First-principles data

diamond-cubic Ge, substitutional Te dopant by HSE06 (remark: shallow levels aren't counted) -> lowest-energy charge state throughout the bandgap 2 e
C (space group Fd-3m, cubic), substitutional B dopant adjacent to a substitutional As dopant by HSE06 (remark: shallow levels aren't counted) -> lowest-energy charge state throughout the bandgap 0 e
cubic InP (space group F-43m, cubic), Sn-for-In substitution adjacent to a Cd-for-In substitution by HSE06 (remark: shallow levels aren't counted) -> lowest-energy charge state throughout the bandgap 0 e
3C-SiC, N-for-C substitution adjacent to an Al-for-Si substitution by HSE06 (remark: shallow levels aren't counted) -> lowest-energy charge state throughout the bandgap 0 e
beta-Ga2O3 (space group C2/m), Al on Ga's site next to F on O's site by HSE06 (remark: shallow levels aren't counted) -> lowest-energy charge state throughout the bandgap 1 e
zinc-blende ZnS, Al-for-Zn substitution by HSE06 (remark: shallow levels aren't counted) -> lowest-energy charge state throughout the bandgap 1 e
cuprite Cu2O, missing O atom by HSE06 (remark: shallow levels aren't counted) -> lowest-energy charge state throughout the bandgap 0 e
wurtzite GaN (space group P63mc), Be on Ga's site next to interstitial Li by HSE06 (remark: shallow levels aren't counted) -> lowest-energy charge state throughout the bandgap 0 e